{"formula": "Al2InGa5As7Sb", "sg": "Pm", "case": "-0.5% uniaxial strain along [001]", "xc": "GGA-PBEsol", "volume per atom [Å³ per atom]": 24.3}
{"formula": "CaPS3", "sg": "R-3", "case": "+3% uniaxial strain along [1-100]", "xc": "rev-vdW-DF2", "volume per atom [Å³ per atom]": 23.8}
{"formula": "MgAl2GeN4", "sg": "I-42m", "xc": "HSE06 hybrid DFT", "calculated energy band gap [eV]": 4.75}
{"formula": "Hf2Ti2Al3", "sg": "P6/mmm, #191", "case": "-1.5% uniaxial strain along [1-100]", "xc": "SevenNet-l3i5 (machine-learned potential)", "volume per atom [Å³ per atom]": 18.0}
{"formula": "rocksaline MgMoN2", "case": "+3% biaxial strain in the (0001) plane", "xc": "DFT-LDA", "remark": "doubtful: the gap is so narrow that the bands may be inverted", "electron band mass [m_e]": 0.55}
{"formula": "Sc6Bi4SeS", "sg": "C2, #5", "xc": "PET-MAD-S 1.6 (machine-learned potential)", "minimum optical phonon frequency ω_min at the Γ point (imaginary modes negative) [cm-1]": 56.42}
{"formula": "CsCl-type YAs", "xc": "DFT-LDA", "electronic density of states near the Fermi level (within about 0.2 eV) [states/eV per atom]": 0.596, "mean Fermi velocity ⟨vF⟩ [10⁵ m/s]": 3.645}
{"formula": "BaLaAlS4", "sg": "P21/m, #11", "xc": "GGA-PBEsol", "E_f [eV per atom]": -1.87}